Calculated properties

Calculations on Au4Pb2As2PSb (Cm) with PET-MAD-S 1.6 (machine-learned potential) (remark: doubtful: the cell and its end members may not have kept one structure) yield an E_mix (ref. Au4Pb2P3Sb and Au4Pb2As3Sb, both Cm) of 5.495 meV atom⁻¹.